Calculated properties

r2SCAN+rVV10 run on a free-standing (101) film of 8 cation layers cut from polar orthorhombic (Pca21) HfO2, polar axis c, at -3% biaxial strain, with 1 × (OH⁻ added on the positive face and H⁺ added on the negative face) per 34 Å² cell (remark: not checked against measurements) finished: mean cation Bader charge in cation layer 1 (counted from the polarization's positive face) = 2.59 e, mean cation Bader charge in cation layer 2 (counted from the polarization's positive face) = 2.63 e, mean cation Bader charge in cation layer 3 (counted from the polarization's positive face) = 2.65 e, mean cation Bader charge in cation layer 4 (counted from the polarization's positive face) = 2.65 e, mean cation Bader charge in cation layer 5 (counted from the polarization's positive face) = 2.65 e, mean cation Bader charge in cation layer 6 (counted from the polarization's positive face) = 2.65 e